Cd4Zn2Se3Te3 (P3m1), Ag substituting for Cd (site 4 of 4), 1 in 12 / DFT (r2SCAN) / lattice constant a 4.348 Å / lattice constant c 21.68 Å / mean distance from the doped site to its 4 nearest neighbours 2.680 Å / change in volume per atom -0.703 %
ZrTa2WC4 (C2/m) / DFT-PBEsol / volume 11 Å³ per atom
TiNbN2 (P2/m), neutral titanium vacancy (V_Ti) (site 1 of 2), cell size N_atoms = 24 / DFT-PBEsol / density of states within about 0.4 eV of the Fermi level 0.404 states/eV per atom
Y3AgGa12 (P4/mmm) / DFT-PBEsol / density of states within about 0.4 eV of the Fermi level 0.337 states/eV per atom
CaY2Se4 (P2/m), neutral selenium vacancy (V_Se) (5-fold site), cell size N_atoms = 28 / DFT (r2SCAN) / net spin moment of the cell 0.000 μB / largest spin moment on one atom 0.042 μB
CuTa2O6(001) (P-1), film thickness 17.8 Å / DFT (r2SCAN) (remark: not the ground state) / surface energy 1.4 J/m²
SnGe2ZnO4 (Pm) / rVV10 / hole mass (harmonic mean over directions) 0.631 m_e / shear modulus (Hill average) 16.32 GPa / Young's modulus (Hill average) 41.00 GPa / highest zone-centre vibration of the computed cell 593.8 cm⁻¹ / energy of mixing from Sn3ZnO4 and Ge3ZnO4 in the Pm structure 0.777 meV/atom / Poisson's ratio (Hill average) 0.256
HfSb (P2_13) / mBEEF / density of states within about 0.4 eV of the Fermi level 0.381 states/eV per atom
MgLa3Zn4 (R-3m) / PET-OMat-S (machine-learned potential) / lowest optical phonon at the zone centre (negative if imaginary) 52.46 cm⁻¹
LaRuNiGa2 (P4/nmm) / MACE-MPA-0 (machine-learned potential) / energy of formation -0.5 eV per atom
YTaAl (P4/nmm) / DFT-PBEsol / elastic constant C33 140.3 GPa / elastic constant C44 42.70 GPa / Poisson's ratio (Hill average) 0.355
MgAg2GeSe4(100) (I-4), film thickness 5.9 Å / DFT-PBEsol / electron affinity 3.9 eV
Ag3Zn3Al2 (C2/m), neutral aluminum-on-silver antisite defect (Al_Ag) (14-fold site), cell size N_atoms = 32 / MGGAC / density of states within about 0.4 eV of the Fermi level 0.229 states/eV per atom
Ta5Ru6Ni (Immm), neutral Ni-on-Ru antisite (next to 1 Ni, 5 Ru and 7 Ta), 24-atom cell / DFT (r2SCAN) / density of states within about 0.4 eV of the Fermi level 0.596 states/eV per atom
Hg8Zn4Se6Te3S3 (Cm) / optPBE-vdW (remark: doubtful: it includes the strain energy of another functional's geometry) / energy of mixing from Hg4Zn2Se3Te3 and Hg4Zn2Se3S3 in the P3m1 structure 1.431 meV/atom
SrGa2Al(110) (Pnma), film thickness 9.1 Å / DFT (LDA) / density of states within about 0.2 eV of the Fermi level 0.464 states/eV per atom
Ta2S3 (P21/m) / HSE03 / calculated band gap 0.0 eV
VMo2 (C2/m) / r2SCAN+rVV10 / energy of formation -0.1 eV per atom
LaIrO4 (P21/c), (001) surface, 11.1 Å film / r2SCAN+rVV10 / work function 4.3 eV
PbTi2O5 (Pmmn) / hybrid DFT (HSE06) / volume 14 Å³ per atom
Ca2VO4 (Pbam) / r2SCAN+D3(BJ)-ATM / energy of formation -3.1 eV per atom
WTi5C4Si2 (P3m1), gallium incorporated on the silicon sublattice (Ga_Si) (next to 6 Ti), site fraction 1/8 / r2SCAN+SOC (remark: doubtful: it includes the strain energy of another functional's geometry) / substitution energy 0.0 eV
YCu4Ga (Cmmm), zinc incorporated on the gallium sublattice (Zn_Ga), site fraction 1/6 / r2SCAN+D3(BJ)-ATM / density of states within about 0.4 eV of the Fermi level 0.466 states/eV per atom
Y2IrNi (P4/mmm), cobalt incorporated on the nickel sublattice (Co_Ni), site fraction 1/8 / DFT-PBEsol / density of states within about 0.4 eV of the Fermi level 0.546 states/eV per atom